DFT results

cubic BAs (space group F-43m), As on B's site next to interstitial H, charge -1 | r2SCAN (remark: such values missed their lab check; one k-point can split like atoms by about 0.3 eV) | initial-state As 3d core-level binding-energy shift relative to the perfect crystal, averaged over 2 atoms 4.6 Å from the defect center -0.34 eV
zinc-blende GaAs (space group F-43m), Zn on Ga's site next to interstitial Li, charge 0 | r2SCAN (remark: such values missed their lab check; one k-point can split like atoms by about 0.3 eV) | initial-state As 3d core-level binding-energy shift relative to the perfect crystal, averaged over 2 atoms 2.0 Å from the defect center -0.15 eV | initial-state As 3d core-level binding-energy shift relative to the perfect crystal, averaged over 2 atoms 3.4 Å from the defect center -0.33 eV | initial-state As 3d core-level binding-energy shift relative to the perfect crystal, averaged over 2 atoms 3.5 Å from the defect center 0.14 eV
zinc-blende AlAs (space group F-43m), Cu on Al's site, charge -2 | r2SCAN (remark: such values missed their lab check; one k-point can split like atoms by about 0.3 eV) | initial-state As 3d core-level binding-energy shift relative to the perfect crystal, averaged over 4 atoms 2.4 Å from the defect center -1.15 eV